First-principles data

an O vacancy holding one H in amorphous In-Ga-Zn oxide (In:Ga:Zn = 3:2:1), charge +1, with H bonded to In at 1.87 Å, In at 1.97 Å, and 2.55 Å from the nearest O by DFT-r2SCAN (remark: a learned potential made the glass; this method's wavenumbers just missed their lab check) => maximum harmonic vibrational wavenumber of H 1493 cm-1, Bader charge on H -0.46 e
interstitial H in amorphous In-Ga-Zn oxide (In:Ga:Zn = 5:1:3), charge -1, with H bonded to Zn at 1.68 Å, In at 1.89 Å, and 2.40 Å from the nearest O by DFT-r2SCAN (remark: a learned potential made the glass; this method's wavenumbers just missed their lab check) => maximum harmonic vibrational wavenumber of H 1501 cm-1, Bader charge on H -0.42 e
O vacancy with one H inside, in amorphous InZnO (cation ratio In:Zn = 1:5), q = -1, d(H–Zn) = 1.60, 1.79, 2.22 Å, shortest d(H–O) = 2.30 Å by DFT-r2SCAN (remark: a learned potential made the glass; this method's wavenumbers just missed their lab check) => maximum harmonic vibrational wavenumber of H 1638 cm-1, Bader charge on H -0.43 e
one H substituting for O in amorphous In-Ga-Zn oxide (In:Ga:Zn = 1:2:1), +1 charge state, H–Ga and H–In bond lengths 1.66 and 1.93 Å, shortest H···O distance 2.51 Å by DFT-r2SCAN (remark: a learned potential made the glass; this method's wavenumbers just missed their lab check) => maximum harmonic vibrational wavenumber of H 1537 cm-1, Bader charge on H -0.42 e
O vacancy with one H inside, in amorphous InZnO (cation ratio In:Zn = 2:1), charge state +1, H bonded to two In atoms (1.92 and 2.03 Å), closest O 2.63 Å away from H by DFT-r2SCAN (remark: a learned potential made the glass; this method's wavenumbers just missed their lab check) => maximum harmonic vibrational wavenumber of H 1348 cm-1, Bader charge on H -0.48 e
O vacancy with one H inside, in amorphous GaZnO (cation ratio Ga:Zn = 1:2), charge state +1, H bonded to two Zn atoms (1.65 and 1.66 Å), closest O 2.86 Å away from H by DFT-r2SCAN (remark: a learned potential made the glass; this method's wavenumbers just missed their lab check) => maximum harmonic vibrational wavenumber of H 1456 cm-1, Bader charge on H -0.40 e
interstitial H in amorphous In-Ga oxide (In:Ga = 1:5), charge -1, with H bonded to Ga at 1.74 Å, In at 1.95 Å, and 2.43 Å from the nearest O by DFT-r2SCAN (remark: a learned potential made the glass; this method's wavenumbers just missed their lab check) => maximum harmonic vibrational wavenumber of H 1276 cm-1, Bader charge on H -0.45 e
one H substituting for O in amorphous In-Ga-Zn oxide (In:Ga:Zn = 3:1:2), +1 charge state, H–Zn and H–In bond lengths 1.67 and 1.95 Å, shortest H···O distance 2.77 Å by DFT-r2SCAN (remark: a learned potential made the glass; this method's wavenumbers just missed their lab check) => maximum harmonic vibrational wavenumber of H 1512 cm-1, Bader charge on H -0.46 e
one H substituting for O in amorphous In-Ga-Zn oxide (In:Ga:Zn = 1:4:1), charge: -1, H–Ga bond: 1.53 Å, nearest O to H: 2.55 Å by DFT-r2SCAN (remark: a learned potential made the glass; this method's wavenumbers just missed their lab check) => maximum harmonic vibrational wavenumber of H 2038 cm-1, Bader charge on H -0.41 e
H interstitial in amorphous Ga-Zn-O (Ga:Zn = 1:1), charge state -1, H bonded to two Zn atoms (1.65 and 1.79 Å), closest O 2.67 Å away from H by DFT-r2SCAN (remark: a learned potential made the glass; this method's wavenumbers just missed their lab check) => maximum harmonic vibrational wavenumber of H 1541 cm-1, Bader charge on H -0.46 e
O vacancy with one H inside, in amorphous InZnO (cation ratio In:Zn = 1:2), charge state -1, H bonded to two Zn atoms (1.60 and 1.71 Å), closest O 2.63 Å away from H by DFT-r2SCAN (remark: a learned potential made the glass; this method's wavenumbers just missed their lab check) => maximum harmonic vibrational wavenumber of H 1732 cm-1, Bader charge on H -0.47 e
interstitial H in amorphous InGaZnO4 (cooled at 270 K/ps), charge -1, with H bonded to Zn at 1.71 Å, In at 1.94 Å, and 2.67 Å from the nearest O by DFT-r2SCAN (remark: a learned potential made the glass; this method's wavenumbers just missed their lab check) => maximum harmonic vibrational wavenumber of H 1374 cm-1, Bader charge on H -0.46 e
one H substituting for O in amorphous In-Ga-Zn oxide (In:Ga:Zn = 5:1:6), +1 charge state, H–Ga and H–In bond lengths 1.65 and 1.89 Å, shortest H···O distance 2.75 Å by DFT-r2SCAN (remark: a learned potential made the glass; this method's wavenumbers just missed their lab check) => maximum harmonic vibrational wavenumber of H 1667 cm-1, Bader charge on H -0.43 e
H interstitial in amorphous In-Ga-O (In:Ga = 3:1), charge state -1, H bonded to two In atoms (1.80 and 2.00 Å), closest O 2.35 Å away from H by DFT-r2SCAN (remark: a learned potential made the glass; this method's wavenumbers just missed their lab check) => maximum harmonic vibrational wavenumber of H 1638 cm-1, Bader charge on H -0.41 e
H_i in a-In-Ga-Zn-O (In:Ga:Zn = 3:1:1), charge state -1, H bonded to two Zn atoms (1.63 and 1.75 Å), closest O 2.43 Å away from H by DFT-r2SCAN (remark: a learned potential made the glass; this method's wavenumbers just missed their lab check) => maximum harmonic vibrational wavenumber of H 1539 cm-1, Bader charge on H -0.45 e
H interstitial in amorphous In-Ga-O (In:Ga = 1:2), -1 charge state, H–In and H–Ga bond lengths 1.77 and 1.94 Å, shortest H···O distance 2.34 Å by DFT-r2SCAN (remark: a learned potential made the glass; this method's wavenumbers just missed their lab check) => maximum harmonic vibrational wavenumber of H 1718 cm-1, Bader charge on H -0.41 e